Calculated properties

strontium thioaluminate (SrAl₂S₄) (I422, No. 97) was studied in PET-MAD-S 1.6+D3(BJ) (machine-learned potential), where its stiffness matrix element C44 equals 28.81 GPa, its Poisson's ratio (Voigt–Reuss–Hill average) equals 0.233, its polycrystalline longitudinal sound velocity equals 5.369 km/s, its S-wave velocity of the polycrystalline material equals 3.168 km/s and its Debye temperature (elastic) equals 367.1 K.

Ba2 Sc1 Sr1 (P4mm, No. 99) was studied in PET-MAD-S 1.6 (machine-learned potential), where its stiffness matrix element C44 equals 11.91 GPa, its Poisson's ratio (Voigt–Reuss–Hill average) equals 0.228, its polycrystalline longitudinal sound velocity equals 2.685 km/s, its S-wave velocity of the polycrystalline material equals 1.594 km/s and its Debye temperature (elastic) equals 144.8 K.

Ga1 Ge1 Ta2 (R3m, No. 160) was studied in PET-OMAD-S (machine-learned potential), where its stiffness matrix element C44 equals 45.59 GPa, its Poisson's ratio (Voigt–Reuss–Hill average) equals 0.373, its polycrystalline longitudinal sound velocity equals 4.292 km/s, its S-wave velocity of the polycrystalline material equals 1.928 km/s and its Debye temperature (elastic) equals 254.4 K.

Within PET-OMAD-S+D3(BJ) (machine-learned potential), CaMgSbCl (R-3m) is found to have a stiffness matrix element C44 of 32.65 GPa and a Poisson's ratio (Voigt–Reuss–Hill average) of 0.273.

Within PET-MAD-S 1.6+D3(BJ) (machine-learned potential), Ba2SrS3 (P-3m1) is found to have a stiffness matrix element C44 of 38.58 GPa, a Poisson's ratio (Voigt–Reuss–Hill average) of 0.246, a polycrystalline longitudinal sound velocity of 4.643 km/s, a S-wave velocity of the polycrystalline material of 2.695 km/s and a Debye temperature (elastic) of 284.2 K.

Within PET-OMAD-S (machine-learned potential), ordered Cs₀.₅K₀.₅RbTe (P3̄m1, No. 164) is found to have a stiffness matrix element C44 of 7.34 GPa, a Poisson's ratio (Voigt–Reuss–Hill average) of 0.292, a polycrystalline longitudinal sound velocity of 2.377 km/s, a S-wave velocity of the polycrystalline material of 1.288 km/s and a Debye temperature (elastic) of 123.9 K.

Within DFT (PBEsol), CuCoP (F-43m) is found to have a stiffness matrix element C44 of 71.08 GPa, a Poisson's ratio (Voigt–Reuss–Hill average) of 0.355, a polycrystalline longitudinal sound velocity of 6.185 km/s, a S-wave velocity of the polycrystalline material of 2.934 km/s and a Debye temperature (elastic) of 429.5 K.

La2RhPd (P4/mmm) was studied in PET-OMat-S (machine-learned potential), where its stiffness matrix element C44 equals 5.84 GPa, its Poisson's ratio (Voigt–Reuss–Hill average) equals 0.423, its polycrystalline longitudinal sound velocity equals 3.266 km/s, its S-wave velocity of the polycrystalline material equals 1.192 km/s and its Debye temperature (elastic) equals 139.7 K.

Sn1 Te1 Ti1 (P4/nmm, No. 129) was studied in PET-OMat-S (machine-learned potential), where its stiffness matrix element C44 equals 40.40 GPa, its Poisson's ratio (Voigt–Reuss–Hill average) equals 0.270, its polycrystalline longitudinal sound velocity equals 4.299 km/s, its S-wave velocity of the polycrystalline material equals 2.413 km/s and its Debye temperature (elastic) equals 281.7 K.

Within MACE-MPA-0 (machine-learned potential), Ba1 Ga1 Sr2 (P4/mmm, No. 123) is found to have a stiffness matrix element C44 of 10.64 GPa, a Poisson's ratio (Voigt–Reuss–Hill average) of 0.251, a polycrystalline longitudinal sound velocity of 3.067 km/s, a S-wave velocity of the polycrystalline material of 1.768 km/s and a Debye temperature (elastic) of 166.9 K.

Al3 Cu2 Ni1 Y3 (P6̄2m, No. 189) was studied in MACE-MPA-0 (machine-learned potential), where its stiffness matrix element C44 equals 59.38 GPa, its Poisson's ratio (Voigt–Reuss–Hill average) equals 0.272, its polycrystalline longitudinal sound velocity equals 5.081 km/s, its S-wave velocity of the polycrystalline material equals 2.842 km/s and its Debye temperature (elastic) equals 352.0 K.

Ba1 F1 Ni1 P1 (P4/nmm, No. 129) was studied in MACE-MPA-0 (machine-learned potential) (remark: doubtful: it relaxed to a cell whose proportions differ from the given one's by over 8%), where its stiffness matrix element C44 equals 72.52 GPa, its Poisson's ratio (Voigt–Reuss–Hill average) equals 0.240, its polycrystalline longitudinal sound velocity equals 5.646 km/s, its S-wave velocity of the polycrystalline material equals 3.301 km/s and its Debye temperature (elastic) equals 405.6 K.

Within MACE-MPA-0 (machine-learned potential), N1 Ta1 Ti1 (P31m, No. 157) is found to have a stiffness matrix element C44 of 88.61 GPa, a Poisson's ratio (Voigt–Reuss–Hill average) of 0.317, a polycrystalline longitudinal sound velocity of 6.070 km/s, a S-wave velocity of the polycrystalline material of 3.143 km/s and a Debye temperature (elastic) of 446.9 K.

NbSiC (P4/nmm) was studied in PET-MAD-S 1.6 (machine-learned potential), where its stiffness matrix element C44 equals 19.88 GPa and its Poisson's ratio (Voigt–Reuss–Hill average) equals 0.358.

Ta4FeCo (I422) was studied in EAM (force field), where its stiffness matrix element C44 equals 52.34 GPa, its Poisson's ratio (Voigt–Reuss–Hill average) equals 0.356, its polycrystalline longitudinal sound velocity equals 3.882 km/s, its S-wave velocity of the polycrystalline material equals 1.834 km/s and its Debye temperature (elastic) equals 245.3 K.

La1 O1 Se2 Te1 (P4/nmm, No. 129) was studied in SevenNet-l3i5 (machine-learned potential), where its stiffness matrix element C44 equals 13.70 GPa, its Poisson's ratio (Voigt–Reuss–Hill average) equals 0.343, its polycrystalline longitudinal sound velocity equals 3.725 km/s, its S-wave velocity of the polycrystalline material equals 1.821 km/s and its Debye temperature (elastic) equals 210.3 K.